First-principles data

1. potassium thallium fluoride KTl3F4 (P4mm, #99): HSE06 theoretical E_g 3.6 eV
2. magnesium rhodium arsenide Mg5Rh8As3 (Pm-3m, #221): r2SCAN cell volume per atom 14 Å3/atom
3. Ni3TlSnSe2 (R-3m): r2SCAN E_form -0.2 eV/atom
4. rock-salt ZrC: PBEsol fully quasi-harmonic average linear thermal expansivity at room temperature using the PBEsol functional 5.7 ×10⁻⁶ K⁻¹, PBEsol percentage of the other modes' thermal expansion cancelled at room temperature by phonons that stiffen on expansion 0.0 %; vs measured: linear thermal expansion coefficient 6.93 10⁻⁶/K (face-centred cubic)
5. Ba3Al4Ge4 (Immm): r2SCAN cell volume per atom 26 Å3/atom
6. titanium gold antimonide Ti6AuSb (Pm-3, #200): PBEsol with the coupling to phonons linear specific heat coefficient 18.67 mJ/(mol K²)
7. CsTl(NO3)2 (R3m, #160): r2SCAN static ε_r 8
8. Ca2TiSi3O10 (P-1, #2): HSE06 theoretical E_g (direct) 4.77 eV